formula & space group & case & method & result \\
\hline
RhPd2In6 & P-3m1 & (10-10) surface, 7.8 Å film & DFT (r2SCAN) & nearest-neighbor distance averaged over all atoms 2.679 Å; film thickness measured between the outermost atomic centers 6.503 Å; shortest nearest-neighbor distance 2.652 Å \\
(010) WTa₁₁ surface & Cmmm & d_slab = 6.9 Å & DFT (r2SCAN) & density of electronic states g(E) within roughly 0.2 eV on either side of the Fermi level 1.229 states/eV per atom \\
Sc₆GeAs₂Te₃ & P1̄ & - & r2SCAN+SOC & density of electronic states g(E) within roughly 0.4 eV on either side of the Fermi level 0.382 states/eV per atom \\
(110) Ag₂Nb₃ surface & I4/mmm & d_slab = 9.5 Å & hybrid DFT (HSE06) & E_vac − EF 4.42 eV \\